Calculated properties

Crystal	Case	Method	Remark	Result
low-density a-InGaZnO4 (ρ = 4.75 g/cm³)	Zn atom (bonded to 4 O at 1.89 to 2.03 Å), non-defective cell, melt-quench realization 2	HSE06 on r²SCAN geometries	such values missed their lab check; a learned potential made the glass; the sign means little, as η is near 1	quadrupole coupling C_Q of ⁶⁷Zn -20.1 MHz
ferroelectric orthorhombic (Pca2_1) HfO2(111) sandwiched between short-circuited Al(111) electrodes	single-domain slab with 6 cation planes, fcc aluminum strained to fit it, atomically abrupt interfaces, polarization measured from the cubic fluorite structure	r²SCAN+rVV10	not checked against measurements	out-of-plane electric field in the film (negative if it opposes the polarization) 1.1 MV/cm
gas-phase reaction Ge(nPr)Cl3 → GeHCl3 + propene	-	transition-state theory on PBE0-D3(BJ)	not checked against measurements	log10 of the high-pressure rate constant in s⁻¹ (200 °C) -22.6; log10 of the high-pressure rate constant in s⁻¹ (300 °C) -16.3; log10 of the high-pressure rate constant in s⁻¹ (400 °C) -11.8
reaction Ti(N(CH3)2)2Cl* → Ti(N(CH3)2)Cl* + N(CH3)2* on Si-terminated C54-TiSi2(111)	-	RPBE//rev-vdW-DF2	the top lies below the separated reactants or products	activation barrier from the adsorbed reactant -0.03 eV